Simulation summary

Formula; Case; Functional; Einstein frequency along the stiffest axis (all other atoms fixed) [1/cm]; Einstein wavenumber along the intermediate principal axis (all other atoms fixed) [1/cm]; Einstein wavenumber along the softest principal axis (all other atoms fixed) [1/cm]
hafnon (HfSiO4); P-for-Si substitution next to a Ti-for-Hf substitution, charge +1, C2v symmetry, atom: the defect's P, with 4 O as neighbours; r²SCAN; 797; 717; 688